Calculated properties

boron nitride (BN) (No. 42), freestanding sheet, 1 ML
functional: r2SCAN+rVV10
computed band gap: 5.18 eV
lab value: BN (hexagonal, P63/mmc): band gap = 5.9 eV (monolayer, 298 K, approximate value)